According to r²SCAN+SOC, a (1 0 0)-oriented ordered Ba₀.₅Ca₀.₅ surface (P4/nmm, tetragonal) (14.0 Å thick film) has a calculated E_gap of 0.00 eV. According to GGA-PBEsol, a (1 0 1)-oriented iron disilicide surface (P4/mmm, tetragonal) (7.1 Å thick film) has an average DOS within approximately ±0.2 eV of the Fermi level of 0.500 states/eV per atom. At the rVV10 level, a 2D sheet of ordered TlOCl₀.₅Br₀.₅ (Pmm2, orthorhombic) (layer number N = 1) (remark: doubtful) shows an E_vac − E_VBM of 7.63 eV. According to HSE06, a thin (110)-oriented layer of Mn₄FePtNi₄ (thickness ≈ 9 Å, indices referred to the ordered cell, Cr substituted for the outermost Mn) has a calculated E_gap of 0.00 eV. According to vdW-DF3-opt1, iridium replacing indium in pyrochlore indium disilicate (on 1 of 8 sublattice sites) has a calculated largest gap near EF of 1.074 eV and a calculated gap between the highest occupied and lowest unoccupied levels of 1.074 eV. According to HSE06, a (112̄0)-oriented Ti₄C₂SbP surface (P6̄m2, hexagonal) (4.8 Å thick film) (remark: doubtful: it includes the strain energy of another functional's geometry) has an E_surf of 2.13 J m⁻². According to r²SCAN, a neutral vanadium-on-molybdenum antisite defect (next to 8 Mo) in VMo₆ (R3̄m, rhombohedral) (28-atom simulation cell) has an average DOS within approximately ±0.4 eV of the Fermi level of 0.521 states/eV per atom. According to HISS, a (1 1 0)-oriented Hf₂Nb₂CN₃ surface (P2/m, monoclinic) (13.3 Å thick film) has an average DOS within approximately ±0.2 eV of the Fermi level of 0.250 states/eV per atom. At the LDA level, a (0001)-oriented hexagonal lanthanum(III) bromide surface (P6₃/m, hexagonal) (15.6 Å thick film) shows an E_vac − E_VBM of 6.84 eV. At the PBEsol+DMFT level, CrMn₂Ga (Fm3̄m, cubic) shows a maximum PM-phase persistent d-shell moment of 0.746 Bohr magnetons and a largest instantaneous d-shell magnetic moment of 2.140 Bohr magnetons. At the r²SCAN level, a neutral aluminum-on-yttrium antisite defect (17-fold site) in Y₃Ru₂Al₉ (Immm, orthorhombic) (vs. pure elements, 28 atoms/cell) shows a ΔEf of 2.56 eV. According to GGA-PBEsol, silicon replacing phosphorus (next to 3 Ga and 1 In) in InGa₂P₃ (P2, monoclinic) (on 1 of 12 sublattice sites) has a calculated largest gap near EF of 0.769 eV and a calculated gap between the highest occupied and lowest unoccupied levels of 0.000 eV. According to HSE06, a neutral As interstitial in Ga4Al3As7 (P1) (42-atom cell) has a calculated largest gap near EF of 1.200 eV and a calculated gap between the highest occupied and lowest unoccupied levels of 0.000 eV. According to GGA-PBEsol, the (11-20) surface of TaNiSi (R-3m) (7.7 Å film) has an average DOS within approximately ±0.2 eV of the Fermi level of 0.779 states/eV per atom. According to BEEF-vdW, a (1 0 0)-oriented Hf₂CuGa₂ surface (P4/mbm, tetragonal) (9.5 Å thick film) (remark: doubtful) has an average DOS within approximately ±0.2 eV of the Fermi level of 0.647 states/eV per atom. According to PET-OMat-S (machine-learned potential), a (1 0 0)-oriented SrPd₂Ge₂ surface (I4/mmm, tetragonal) (8.7 Å thick film) has an E_surf of 0.75 J m⁻². According to SevenNet-l3i5 (machine-learned potential), a neutral Tl interstitial in AgTlS (Pnma) (24-atom cell, from the pure elements) has a ΔEf of 0.96 eV. At the r²SCAN+SOC level, SrPtGa₃ (Cmcm, orthorhombic) shows a calculated E_gap of 0.00 eV. At the PBEsol+DMFT level, a (1 0 0)-oriented CaRh₂Al₂ surface (P4/mbm, tetragonal) (3.7 Å thick film) shows a maximum PM-phase persistent d-shell moment of 0.031 Bohr magnetons, a largest instantaneous d-shell magnetic moment of 1.052 Bohr magnetons and an effective mass enhancement of 1.038. At the r²SCAN+rVV10 level, a 2D sheet of HfSn₂S₃Se₃ (remark: doubtful) shows an EA of 5.50 eV. At the LDA level, a (112̄0)-oriented YCu₃P₂ surface (P3̄m1, trigonal) (5.9 Å thick film) shows an average DOS within approximately ±0.2 eV of the Fermi level of 0.292 states/eV per atom. At the LDA level, KAgOsCl₆ (P312, trigonal) (remark: doubtful: it relaxed to a cell whose proportions differ from the given one's by over 8%) shows a largest single-site spin moment (m_max) of 1.202 Bohr magnetons. According to MS2, germanium-III has a calculated largest gap near EF of 0.648 eV and a calculated gap between the highest occupied and lowest unoccupied levels of 0.648 eV. According to GGA-PBEsol, a neutral N vacancy (site 4 of 5) in Ta2NbV2N5 (P3m1) (40-atom cell) has an average DOS within approximately ±0.4 eV of the Fermi level of 0.275 states/eV per atom, a spin polarisation of the electronic states near the Fermi level of 4.52 %, a total spin magnetic moment of the cell of 0.474 Bohr magnetons and a largest single-site spin moment (m_max) of 0.127 Bohr magnetons. At the optB88-vdW level, gallium replacing germanium (site 2 of 3) in ZrNi₆Ge₆ (P3̄1m, trigonal) (on 1 of 18 sublattice sites) shows an average DOS within approximately ±0.4 eV of the Fermi level of 0.641 states/eV per atom. At the GGA-PBEsol level, a (112̄0)-oriented Mn₄ZnGaC₂ surface (P6̄m2, hexagonal) (5.7 Å thick film) shows a net magnetic moment μ of 1.01 Bohr magnetons per atom. At the optB86b-vdW level, mercury replacing aluminum (site 1 of 2) in CuAl₃ (I4/mmm, tetragonal) (on 1 of 24 sublattice sites) (remark: doubtful: it includes the strain energy of another functional's geometry) shows a substitution energy E_sub of 0.46 eV. At the HSE06 level, Nb substituting for Hf (site 2 of 3) in Hf3W3C4Si2 (P3m1) (11.1% Nb) (remark: doubtful: the cells may differ in a second way, such as a distortion that only some of them made, so their differences needn't come from the stated change) shows an average DOS within approximately ±0.4 eV of the Fermi level of 0.267 states/eV per atom. At the GGA-PBEsol level, a (0 1 0)-oriented RbKSe₅ surface (Cm, monoclinic) (16.8 Å thick film) shows an E_vac − E_VBM of 4.46 eV. At the r²SCAN+SOC level, copper replacing gold in Au₁₂Ge (Im3̄, cubic) (8.33% Cu substitution) shows an average DOS within approximately ±0.4 eV of the Fermi level of 0.326 states/eV per atom. At the HSE06 level, a (0001)-oriented lanthanum sesquiselenide surface (R3̄c, rhombohedral) (9.8 Å thick film) shows an E_vac − E_VBM of 7.39 eV. At the DD-r²SCANH level, a neutral Cl vacancy (1-fold site) in Cs2InCl5 (I4mm) (32-atom cell) shows a calculated gap between the highest occupied and lowest unoccupied levels of 3.539 eV, a total spin magnetic moment of the cell of 1 Bohr magnetons and a largest single-site spin moment (m_max) of 0.379 Bohr magnetons.